RPBE//rev-vdW-DF2 run on γ-TiAl(110) (Al-terminated) with an atomic C adlayer, 1.37 nm² cell (remark: not checked against measurements; the surface itself rearranges) finished: mean formation energy per adsorbate (2.2 per nm², against CH4(g) and H2(g)) = 1.58 eV, mean formation energy per adsorbate (11.0 per nm², against CH4(g) and H2(g)) = 1.74 eV, mean formation energy per adsorbate (11.7 per nm², against CH4(g) and H2(g)) = 1.77 eV
DD-PBE0 on HSE06 geometries run on baddeleyite (zirconium oxide), pair made of interstitial F and interstitial H, charge -1, spin 1/2, about C1 symmetry, nucleus: Zr with 7 O at 2.06 to 2.23 Å, 3.42 Å from the atom with the most spin (remark: hardly checked against measurements for such a metal; this charge is never the stable one; the orbital term is left out, and may be large; the isotropic part lacks core polarization) finished: axial ⁹¹Zr hyperfine coupling b (A∥ = a + 2b) = 0.99 MHz
DFT (PBEsol) run on (Ca, Ge)-codoped w-AlN with Ca on 25% and Ge on 25% of cation sites, stress-free, one quasi-random Al24Ca12Ge12N48 cell, single domain (remark: the same calculation in r2SCAN+rVV10 missed its lab check) finished: piezoelectric constant d33 = 9.7 pm/V, piezoelectric constant d31 = -4.3 pm/V, piezoelectric constant d15 = -4.3 pm/V, piezoelectric constant d33,f of a clamped film (along c) = 6.07 pm/V
DD-r2SCAN run on bixbyite In2O3 in Ia-3, Bi on In's site, on the In site with 6 O neighbours at a mean 2.19 Å, net spin 0 μB at charge +2 and 1 μB at charge +1, in a metastable form at charge +2 finished: mass-weighted displacement ΔQ between the charge states (+2/+1) = 1.64 amu^½ Å, largest displacement of an atom between the charge states (+2/+1) = 0.13 Å
LAK on r2SCAN geometries run on amorphous InGaZnO4 of low density (5.24 g/cm³), Ga atom (neighbours O at 1.86, 1.86, 1.91 and 1.92 Å; nearest metal Ga at 2.97 Å; 5.27 Å from the defect) at an O vacancy (charge +1; the missing O was bonded to 1 In and 2 Zn; nearest metals Zn at 1.7 Å, In at 2.2 Å, Zn at 2.3 Å, Zn at 3.7 Å and In at 4.0 Å) (remark: not checked against measurements; a learned potential made the glass; the isotropic part lacks core polarization; this form is never the stable one in HSE06) finished: isotropic ⁶⁹Ga hyperfine coupling = 26.8 MHz, principal ⁶⁹Ga hyperfine value (smallest in size) = 25.7 MHz, principal ⁶⁹Ga hyperfine value (middle in size) = 26.1 MHz, principal ⁶⁹Ga hyperfine value (largest in size) = 28.8 MHz
DFT (r2SCAN) run on indium-doped ZrO₂ in the polar Pca2_1 phase, In on 6.25% of cation sites with compensating V_O on 1.56% of O sites, (111) film at 0% biaxial strain, one quasi-random Zr30In2O63 cell (remark: not checked against measurements) finished: lattice constant a = 5.293 Å, lattice constant b = 5.080 Å, lattice constant c = 5.109 Å
DD-r2SCAN run on elemental silicon-I, pair made of a substitutional Ga dopant and a substitutional N dopant, in its lowest form at each charge finished: relaxation volume (charge 0) = -17.9 Å³, slope of the formation energy with tensile biaxial strain in the (001) plane (charge 0) = 140 meV/%, slope of the formation energy with tensile strain under uniaxial stress along [110] (charge 0, minimum over orientations) = 38 meV/%, slope of the formation energy with tensile strain under uniaxial stress along [110] (charge 0, maximum over orientations) = 93 meV/%
ωB97X-D3(BJ) run on the gas-phase reaction Hf(CH3)2Cp2 + SiH(OSiH3)3 → HfH(CH3)Cp2 + Si(CH3)(OSiH3)3, second reactant: a molecular model of a hydride; surface modeled: silica finished: activation entropy at 298 K and 1 bar (from separated reactants, singlet path) = -233.0 J/(mol K), zero-point contribution to the activation enthalpy (from separated reactants, singlet path) = 13.9 kJ/mol
PBEsol on r2SCAN+rVV10 geometries run on vacuum-separated Hf₀.₅Zr₀.₅O₂ (101) slab containing 3 cation planes and constructed from the tetragonal structure (space group P42/nmc), indexed on a 3.6 × 3.6 × 5.2 Å cell, Hf and Zr in alternate planes, bare (remark: not checked against measurements) finished: energy of the crystal that it was cut from relative to the bulk monoclinic (P21/c) phase = 106.6 meV per cation
ωB97X-D3(BJ) run on metathesis reaction SiBr₄ + Si₂H₆ → SiHBr₃ + SiH₃SiH₂Br in the gas phase finished: Si-Br distance (reacting bond in the first reactant) = 2.18 Å, Si-Br Mayer bond order (reacting bond in the first reactant) = 1.26, Hirshfeld charge on the Si in the first reactant = 0.25 e, Si-H distance (reacting bond in the second reactant) = 1.49 Å, Si-H Mayer bond order (reacting bond in the second reactant) = 0.95, Hirshfeld charge on the Si at the reaction site in the second reactant = 0.2 e
CCSD(T)//PBE0-D3(BJ) run on gas-phase reaction [SiMe2]2 → 2 SiMe2 (remark: not checked against measurements) finished: dissociation enthalpy at 298 K = 219.2 kJ/mol
DFT (r2SCAN) run on polar orthorhombic HfO₂ whose cation sites are 12.5% La and 6.25% Ti, with 3.12% of the O sites vacant to compensate, stress-free, one quasi-random Hf26La4Ti2O62 cell (remark: not checked against measurements; the polar phase is strongly distorted) finished: lattice constant a = 5.307 Å, lattice constant b = 5.124 Å, lattice constant c = 5.125 Å
LAK on r2SCAN geometries run on In-Ga-Zn oxide (amorphous, 1:1:2 metal atomic ratio), O atom (bonded to 1 Ga and 3 Zn at 1.93 to 2.03 Å), defect-free, quenched sample 3 (remark: such values missed their lab check; a learned potential made the glass; the sign means little, as η is near 1) finished: quadrupole coupling C_Q of ¹⁷O = 0.96 MHz
LAK on r2SCAN geometries run on In-Ga-Zn oxide (amorphous, 4:2:3 metal atomic ratio), Zn atom (bonded to 3 O; 3.78 Å from the defect) at an O vacancy (charge 0; the missing O was bonded to 2 In and 2 Zn; nearest metals In at 2.1 Å, Zn at 2.1 Å, Zn at 2.6 Å, In at 3.2 Å and In at 3.5 Å) (remark: such values missed their lab check; a learned potential made the glass; it may ionize in a larger cell; includes a lasting rearrangement of the glass) finished: quadrupole coupling C_Q of ⁶⁷Zn = 51.4 MHz
r2SCAN + transition-state theory run on vacant O site in amorphous Ga–Zn oxide (Ga:Zn = 5:1), 174-atom sample no. 1 (remark: a learned potential made the glass; not checked against measurements; corrected for the glass's own relaxation; a lower path may be missing) finished: activation energy of the defect's diffusivity (charge +2, 100 to 400 °C) = 1.91 eV, log10 of the diffusivity's Arrhenius prefactor in cm²/s (charge +2, 100 to 400 °C) = -1.5
scalar-relativistic Hartree-Fock run on free pair of neutral silicon and yttrium atoms, lowest electronic state found, spin-unrestricted (remark: unlike r2SCAN's) finished: net number of unpaired spins (0.2 Å apart) = 3, net number of unpaired spins (1 Å apart) = 3
DFT (r2SCAN) run on ML NbOCl₂ (structure type: NbOI₂), relaxed from a polar start (remark: not checked against measurements) finished: valence band maximum relative to the vacuum above = -6.291 eV, conduction band minimum relative to the vacuum above = -5.153 eV
ωB97M-V//ωB97X-D3(BJ) run on gas-phase dissociation Ta(NtBu)⁺ → Ta + NtBu⁺ (rearranged) (remark: not checked against measurements; unsure, as CCSD(T) disagrees; a ground state's spin is unsure; spin-contaminated; an atom's spin-orbit lowering may be too small) finished: dissociation energy at 0 K = 4.63 eV
ωB97M-V//ωB97X-D3(BJ) run on gas-phase negative ion formation via e⁻ + Sb(CF₃)Cl₂ → Sb(CF₃)Cl + Cl⁻ (remark: not checked against measurements) finished: thermochemical threshold energy at 0 K = -0.26 eV
PBE0-D3(BJ)/SMD//B3LYP-D4 run on NH₃-aided aqueous reaction of water with the In₂O₃ model cluster In(OH)₂(H₂O)-OIn(OH)₂(H₂O) that breaks the In–O bond, 3 further explicit waters, etchant at 1 mol/L, hydrolysis (remark: this method missed its lab check; the change with temperature is unreliable; the metal has fewer neighbors than in many solids, so may react far more easily than its film; the metal may hold too few waters; ωB97M-V's barriers on metals are below measured ones; forms with a further bridge, which can be much lower, were left out) finished: log10 of the Eyring rate per bond in s⁻¹ (80 °C, 1 mol/L of etchant) = 7.7
RPBE run on H_i at the NiAl(110)/Ru(0001) CSL interface, one solute atom per 0.93 nm², matched at 8:15 surface cells, rotated by 30°, Ru strained by -0.2% and -2.2% (remark: the same calculation in r2SCAN missed its lab check; an idealized interface, with no sites tried inside the Ru; the conductor would break within itself first) finished: Rice-Wang change in the work of separation per solute atom (negative if embrittling) (solute on the NiAl fracture surface) = -0.45 eV
transition-state theory on ωB97M-V//r2SCAN+rVV10 run on native oxide of molybdenum, modeled as amorphous MoO₃ with 4.1 OH per nm², acetic acid adsorbed, 1.46 nm² cell (remark: not checked against measurements; one patch of a glass that a learned potential made) finished: Arrhenius activation energy of molecular desorption (250 °C) = 0.90 eV, log10 of the rate constant of molecular desorption in s⁻¹ (150 °C) = 6.8, log10 of the rate constant of molecular desorption in s⁻¹ (250 °C) = 8.9, log10 of the rate constant of molecular desorption in s⁻¹ (350 °C) = 10.2, log10 of the rate constant of molecular desorption in s⁻¹ (450 °C) = 11.2
B3LYP-D4/C-PCM with 12 explicit outer waters run on [TiO(C₂O₄)(OH)₂]²⁻ in aqueous solution, square pyramidal, singlet, ligand bound by 2 carboxyl O; ligand, in any protonation state: oxalate finished: mean bond length from Ti to the ligand's carboxyl O = 2.096 Å, mean bond length from Ti to oxo = 1.691 Å, mean bond length from Ti to hydroxide = 1.901 Å, number of hydrogen bonds donated to the outer waters = 2, number of hydrogen bonds accepted from the outer waters = 9
optB86b-vdW on r2SCAN geometries run on WN in Pm-3m, Al on N's site, rich limits set by the pure elements or spontaneous vacancies, ignoring other compounds (remark: not checked against measurements) finished: solution energy (W-rich, Al from bulk Al) = 0.26 eV, solution energy (N-rich, Al from bulk Al) = 1.34 eV
r2SCAN with half a core hole run on amorphous In-Ga-Zn oxide (In:Ga:Zn = 1:2:1), O atom (of a hydroxyl; neighbours Ga at 1.92 Å (which has 4 O), Ga at 1.99 Å (5 O); H at 0.981 Å; 0.98 Å from the defect) at interstitial H (charge +1; as a hydroxyl; nearest metals Ga at 2.4 Å, Ga at 2.4 Å, Ga at 2.7 Å, Ga at 2.8 Å and Ga at 3.2 Å) (remark: such values missed their lab check; a learned potential made the glass; includes a lasting rearrangement of the glass) finished: shift of the onset of the O K-edge absorption (relative to the same atom without the defect) = 0.96 eV, shift of the centroid of the O K-edge absorption (relative to the same atom without the defect) = 1.07 eV
r2SCAN+rVV10 run on a shorted capacitor of wurtzite GaN (0001) between Cr(110) electrodes, 8 cation planes thick, bcc Cr strained to fit the film, single domain (remark: not checked against measurements; an interface reacted; sensitive to spin; carriers spilled into the film in r2SCAN+rVV10, so barriers and fields reflect a pinned band edge, not the interface) finished: electric displacement field in the film's middle = 141.7 μC/cm²
HSE06 on r2SCAN geometries run on amorphous In-Ga-Zn oxide (In:Ga:Zn = 3:1:2), In atom (bonded to 5 O and 1 H; to 6 O without the defect; 2.04 Å from the defect) at an O vacancy holding two H (charge +2; as one H on metal and a hydroxyl; the missing O was bonded to 2 In, 1 Ga and 1 Zn; nearest metals In at 2.0 Å, In at 2.2 Å, Ga at 2.2 Å, Zn at 2.9 Å and Ga at 3.4 Å) (remark: such values missed their lab check, which had only other elements; a learned potential made the glass; the sign means little, as η is near 1) finished: quadrupole coupling C_Q of ¹¹⁵In = 195 MHz
PBEsol (partly with r2SCAN force constants) + T-matrix and Boltzmann transport run on 3C-SiC in F-43m, K on C's site, charge +3, no free-carrier scattering, 1e20 defects/cm³ (remark: the same calculation in r2SCAN missed its lab check on dopants that give free carriers; the defect's scattering is probably a little low; from a small supercell, whose images affect the defect strongly) finished: mean phonon-defect scattering rate (2 THz) = 1.6 ns⁻¹, mean phonon-defect scattering rate (3 THz) = 630 ns⁻¹, mean phonon-defect scattering rate (4 THz) = 25 ns⁻¹, mean phonon-defect scattering rate (6 THz) = 47 ns⁻¹, mean phonon-defect scattering rate (8 THz) = 150 ns⁻¹, mean phonon-defect scattering rate (12 THz) = 140 ns⁻¹
r2SCAN on r2SCAN+rVV10 geometries run on uncovered (110) face of molybdenum, C atom (bonded to 3 H and Hf, and to 3 Mo of the surface) of intact adsorbed HfCp2Me2, coverage 0.89 per nm² (remark: partly dissociated, with a bond stretched by over 18%; at best metastable, as a reacted form is lower) finished: Bader charge of C (ground state) = -0.61 e, Bader charge of C (with the core hole, counting its charge) = -1.25 e, adsorbate's gain of Bader electrons with the core hole (which overstates the charge transfer) = 0.75
LC-ωPBE-D3(BJ)/SMD//B3LYP-D4 run on the aqueous cleavage of the Si-N bond of Si(NH2)3-NHSi(NH2)3 (a cluster model of silicon nitride) by acid hydrolysis with H3O⁺, 3 further explicit waters, etchant at 1 mol/L, an alternative to the lowest path found, associative path (remark: this method missed its lab check; ωB97M-V's Si-N barriers are far below those from measured etch rates) finished: Gibbs energy barrier at 25 °C (largest rise from the reactants or any minimum reached first) = 58.1 kJ/mol
HSE06 ΔSCF on r2SCAN geometries run on a-In-Zn-O (cation ratio In:Zn = 1:5), nearest metal to an H on metal at an O vacancy holding one H (charge +1) (remark: not checked against measurements; a learned potential made the glass; without the cell's charged background, about 0.2 eV higher per unit of positive charge; some sites include a lasting rearrangement of the glass) finished: core-level Zn 2p binding-energy shift (relative to its element's mean in the defect-free film, mean over 5 sites where that is Zn) = 0.31 eV, core-level Zn 2p binding-energy shift (relative to its element's mean in the defect-free film, lowest of 5 sites where that is Zn) = 0.03 eV, core-level Zn 2p binding-energy shift (relative to its element's mean in the defect-free film, highest of 5 sites where that is Zn) = 0.53 eV
r2SCAN+rVV10 run on 1T-PtS₂ monolayer, free-standing, with adjacent upper-face and lower-face S vacancies at minimum separation and one Pb atom, at the transition state for passing through finished: distance from the sheet's mid-plane = 0.17 Å, Bader charge of Pb = 0.93 e, Hirshfeld moment of Pb = 0.01 μB, net spin moment = 0 μB, shortest Pb-Pt distance = 2.57 Å, shortest Pb-S distance = 2.60 Å